With PBEsol+SOC, we obtain for a neutral Sn vacancy defect (Vac_Sn) in HfSn₂GeO₈ (space group Cmmm, #65) (24-atom cell) (remark: doubtful: the moment doesn't fit the electron count, so bands are partly filled on this k-mesh) a total magnetic moment per cell of 2.157 Bohr magnetons, a largest single-site spin moment (m_max) of 0.387 Bohr magnetons and a maximum on-site orbital magnetic moment (absolute value) of 0.005 Bohr magnetons.
With PBEsol, we obtain for Mo at the Nb position (Mo_Nb) (site 3 of 3) in Nb₅V (space group C2/m, #12) (1 in 20) an a of 4.579 Å, a cell parameter along the b axis of 13.58 Å, a c-axis length of 3.223 Å, a mean dopant-site bond length (CN = 14) of 2.969 Å and a per-atom volume change ΔV/V_0 of -0.644 %.
Calculations on the (001) surface of SrCo₄Ge₆ (space group I-42m, #121) (12.8 Å film) with SG4 yield a work function of 3.93 eV.
With r²SCAN, we obtain for Pt at the Cu position (Pt_Cu) (site 2 of 3) in Sr₄Cu₃Ga (space group Pmm2, #25) (1 in 12) an electronic density of states near the Fermi level (within about 0.4 eV) of 0.636 states/eV per atom.
With r²SCAN, we obtain for the (001) surface of Sr₄RhPt (space group C2/c, #15) (8.3 Å film) a calculated electronic band gap of 0.00 eV.
With HSE06, we obtain for TiTa₄Mo₅ (space group P4/mmm, #123) (remark: doubtful: it includes the strain energy of another functional's geometry) a heat of formation of -0.15 eV atom⁻¹.
Calculations on irarsite (IrAsS) (space group P2₁3, #198) with HSE06 yield a calculated electronic band gap of 2.50 eV.
Calculations on Bi at the As position (Bi_As) (4-fold site) in La₂Pd₄As₃Te (space group P-4m2, #115) (16.7% Bi) with r2SCAN+SOC yield an electronic density of states near the Fermi level (within about 0.4 eV) of 0.439 states/eV per atom.
Calculations on YRu6As4 (space group P-6m2) with HSEsol yield an electronic density of states near the Fermi level (within about 0.4 eV) of 0.352 states/eV per atom.
Calculations on Sn at the S position (Sn_S) (site 7 of 7) in Ag₄CdGe₂S₇ (space group Cc, #9) (1 in 14) with HSE06 yield a substitution energy of 2.21 eV.
Calculations on the (11-20) surface of TlCoBiCl₆ (space group P312, #149) (6.7 Å film) with r2SCAN+rVV10 (remark: doubtful: it includes the strain energy of another functional's geometry) yield a surface energy of 0.13 J m⁻².
Calculations on the (001) surface of Ca₂MnN₃ (space group P-1, #2) (5.8 Å film) with PET-OMat-S (machine-learned potential) yield a surface energy of 0.97 J m⁻².
With r2SCAN+rVV10, we obtain for Hf at the In position (Hf_In) in B1 indium phosphide (12.5% Hf) an electronic density of states near the Fermi level (within about 0.4 eV) of 0.330 states/eV per atom.
With HSE06, we obtain for the (11-20) surface of In2O3 (space group R-3) (11.1 Å film) a CBM depth below vacuum of 5.29 eV. In experiments on In2O3 (Ia-3), the electron affinity is 4.5 eV.
With LDA, we obtain for SrCaZr2N4 (space group Imma) (remark: doubtful: it includes the strain energy of another functional's geometry) a mixing energy relative to CaZrN₂ and SrZrN₂ in the Imma structure of 63.82 meV/atom.
With PBEsol, we obtain for the (10-10) surface of GdPt₂In (space group P6₃/mmc, #194) (3.9 Å film) (remark: doubtful) a DOS spin polarization near E_F of -36.93 %.